Calculations on the aqueous cleavage of the Si-O bond of SiF3-OSi(OH)3 (a cluster model of SiO2) by H3PO4 (6 further explicit waters, etchant at 1 mol/L, associative path) with r2SCAN-D4/SMD//B3LYP-D4 (remark: this method missed its lab check) yield a Gibbs free energy of TS4 (Si–O cleavage and H transfer) relative to the separated reactants at 25 °C of 33.5 kJ mol⁻¹ and a Gibbs free energy of the product complex relative to the separated reactants at 25 °C of 11.3 kJ mol⁻¹.